When a Cu_Mg center in antifluorite Mg₂Ge is calculated with HSE06, the (0/-1) defect level above the top of the valence band is 0.02 eV and the (0/-1) defect level below the bottom of the conduction band is 0.49 eV.
We ran r²SCAN+rVV10 with HSE06 band edges on a Cl_S center in TiBa₃S₅ (#140) (4c site (0, 0, 0)) and found that its (+1/0) defect level above the top of the valence band is 2.11 eV and its (+1/0) defect level below the bottom of the conduction band is 0.10 eV.
We ran HSE06 on a V_Se center in Ga₂Se₅ (#12) (Wyckoff site 4i, x = 0.41, y = 0, z = 0.12) (remark: By its imaginary polar vibration the perfect crystal would distort at 0 K, and these numbers are for the undistorted form) and found that its (-1/-2) defect level above the top of the valence band is 1.75 eV and its (-1/-2) defect level below the bottom of the conduction band is 0.11 eV.
We ran HSE06 on F on O's site in beta-Ga2O3 (C2/m) (site 4i at 0.16 0 0.61) and found that its (+1/0) defect level above the top of the valence band is 4.18 eV and its (+1/0) defect level below the bottom of the conduction band is 0.03 eV.
We ran r²SCAN with HSE06 band edges on a V_Ga center in Ga₂SrO₄ (#4) (2a (0.29, 0.33, 0.81)) and found that its (0/-1) defect level above the top of the valence band is 1.82 eV, its (0/-1) defect level below the bottom of the conduction band is 2.99 eV, its (-1/-2) defect level above the top of the valence band is 3.02 eV, its (-1/-2) defect level below the bottom of the conduction band is 1.79 eV, its (-2/-3) defect level above the top of the valence band is 3.02 eV and its (-2/-3) defect level below the bottom of the conduction band is 1.79 eV.
We ran HSE06 on a Cr_Al center in AlN and found that its (-1/-2) defect level above the top of the valence band is 5.11 eV and its (-1/-2) defect level below the bottom of the conduction band is 0.49 eV.
When an Y_Ba center in Pt₂Ba₅O₉ (#150) (2d site at (1/3, 2/3, 0.25)) is calculated with r²SCAN with HSE06 band edges, the (0/-1) defect level above the top of the valence band is 2.37 eV and the (0/-1) defect level below the bottom of the conduction band is 1.31 eV.
When a Sb_Sn center in benitoite-type SnBaSi₃O₉ is calculated with r²SCAN with HSE06 band edges, the (+1/-1) defect level above the top of the valence band is 4.36 eV and the (+1/-1) defect level below the bottom of the conduction band is 1.44 eV.
We ran HSE06 on a Ni_Zr center in ZrMgN₂ (#141) (remark: further charges may be stable) and found that its (0/-1) defect level above the top of the valence band is 0.21 eV, its (0/-1) defect level below the bottom of the conduction band is 1.38 eV, its (-1/-2) defect level above the top of the valence band is 0.51 eV and its (-1/-2) defect level below the bottom of the conduction band is 1.09 eV.
We ran r2SCAN on the N_O-Mg_Al associate in θ-Al₂O₃ (#12) and found that its (+2/+1) defect level above the top of the valence band is -0.34 eV, its (+1/0) defect level above the top of the valence band is 0.53 eV, its (0/-1) defect level above the top of the valence band is 0.98 eV and its (-1/-2) defect level above the top of the valence band is 2.65 eV.
We ran r²SCAN with HSE06 band edges on a Co_Sr center in Sr₂CN₂Cl₂ (#12) (remark: further charges may be stable) and found that its (+1/0) defect level above the top of the valence band is 0.74 eV, its (+1/0) defect level below the bottom of the conduction band is 4.72 eV, its (0/-1) defect level above the top of the valence band is 3.23 eV, its (0/-1) defect level below the bottom of the conduction band is 2.23 eV, its (-1/-2) defect level above the top of the valence band is 5.07 eV and its (-1/-2) defect level below the bottom of the conduction band is 0.39 eV.
We ran HSE06 on a Clᵢ center in ErNaCs₂Cl₆ (#225) (remark: 4f levels left out) and found that its (+1/0) defect level above the top of the valence band is 1.57 eV, its (+1/0) defect level below the bottom of the conduction band is 5.14 eV, its (0/-1) defect level above the top of the valence band is 1.94 eV and its (0/-1) defect level below the bottom of the conduction band is 4.78 eV.